Computed values

With GGA-PBEsol, we obtain for Fr2YInI6 [Fm-3m] a CBM effective mass of 0.48 mₑ.

With MGGAC, we obtain for Ge<sub>2</sub>BiSbTe<sub>5</sub> [Cm] (remark: doubtful: the gap is so narrow that the bands may be inverted) a CBM effective mass of 0.11 mₑ.

With LDA+SOC, we obtain for MgGeF<sub>4</sub> [Amm2] a CBM effective mass of 0.49 mₑ.

With r2SCAN+D4, we obtain for In2Br5Cl [P1] a CBM effective mass of 0.43 mₑ.

Calculations on Al7As2Sb5 [R3m] with DFT-LDA yield a CBM effective mass of 0.09 mₑ.

With vdW-DF-cx, we obtain for MnHfO3 [R-3] (remark: doubtful) a CBM effective mass of 3.17 mₑ.

With HSE06 hybrid DFT, we obtain for MgInNO [Pmc2<sub>1</sub>] a CBM effective mass of 0.20 mₑ.

With DFT-LDA, we obtain for BaSrPBr [R3m] (remark: doubtful) a CBM effective mass of 0.26 mₑ.

With vdW-DF2, we obtain for Ir<sub>4</sub>As<sub>4</sub>TeSe<sub>3</sub> [R3] a CBM effective mass of 0.30 mₑ.

With GGA-PBEsol, we obtain for BeHgSi<sub>2</sub>P<sub>4</sub> [I-4] a CBM effective mass of 0.42 mₑ.

Calculations on Cd3WN4 [I-42m] with DFT-LDA yield a CBM effective mass of 0.76 mₑ.

Calculations on ScGe<sub>2</sub>SbSeS<sub>4</sub> [Cm] with r2SCAN+rVV10 yield a CBM effective mass of 0.42 mₑ.

Calculations on KNaMg<sub>2</sub>As<sub>2</sub> [P4mm] with WC yield a CBM effective mass of 0.12 mₑ.

With GGA-PBEsol, we obtain for Y<sub>4</sub>ScInN<sub>6</sub> [Pm] a CBM effective mass of 0.23 mₑ.

Calculations on Cs3NbSeTe3 [R3m] with AM05 yield a CBM effective mass of 1.03 mₑ.

With GGA-PBEsol, we obtain for MgAu2GeS4 [I-4] (remark: doubtful: the gap is so narrow that the bands may be inverted) a CBM effective mass of 0.07 mₑ.

With rev-vdW-DF2, we obtain for B<sub>3</sub>N<sub>2</sub>P [R32] (remark: doubtful) a CBM effective mass of 0.97 mₑ.

Calculations on Cu2HgBr2I2 [P1] with GGA-PBEsol yield a CBM effective mass of 0.16 mₑ.

Calculations on SrBeSi<sub>2</sub>As<sub>4</sub> [I-4] with TASK yield a CBM effective mass of 0.17 mₑ.

Calculations on Li<sub>4</sub>Zn<sub>4</sub>AsP<sub>3</sub> [Cm] with r2SCAN meta-GGA (remark: doubtful) yield a CBM effective mass of 0.22 mₑ.

With mBJ, we obtain for Y<sub>2</sub>SnTe<sub>4</sub> [C2/m] (remark: doubtful) a CBM effective mass of 0.34 mₑ.

Calculations on InAl4Sb5 [Imm2] with mTASK (remark: doubtful) yield a CBM effective mass of 0.30 mₑ.

With HSE06 hybrid DFT, we obtain for Ga<sub>2</sub>Al<sub>3</sub>P<sub>3</sub>N<sub>2</sub> [R3m] (remark: doubtful: the gap is so narrow that the bands may be inverted) a CBM effective mass of 0.16 mₑ.

Calculations on CuAlI<sub>4</sub> [I-4] with N12 (remark: doubtful: it relaxed to a cell whose proportions differ from the given one's by over 8%) yield a CBM effective mass of 0.44 mₑ.

Calculations on Pt<sub>2</sub>Si<sub>2</sub>SO<sub>5</sub> [Cm] with GGA-PBEsol yield a CBM effective mass of 1.05 mₑ.

With PBEsol+D3(BJ), we obtain for SrSnHgO<sub>2</sub>I<sub>2</sub> [Cm] (remark: doubtful) a CBM effective mass of 0.88 mₑ.

With r2SCAN meta-GGA, we obtain for KLiZnTe2 [P3m1] a CBM effective mass of 0.16 mₑ.

Calculations on LiHfPtTl [F-43m] with r2SCAN meta-GGA yield a CBM effective mass of 1.17 mₑ.

Calculations on Fr<sub>2</sub>RbBiH<sub>3</sub>F<sub>3</sub> [Fmm2] with r2SCAN meta-GGA yield a CBM effective mass of 1.01 mₑ.

Calculations on BeCd3S2Te2 [Fmm2] with mBJ yield a CBM effective mass of 0.23 mₑ.

With TASK, we obtain for Zr<sub>2</sub>HfS<sub>2</sub>Se<sub>4</sub> [P3m1] a CBM effective mass of 0.59 mₑ.

Calculations on Zn<sub>3</sub>Ga<sub>3</sub>Si<sub>2</sub>TaO<sub>14</sub> [P321] with r2SCAN meta-GGA yield a CBM effective mass of 0.35 mₑ.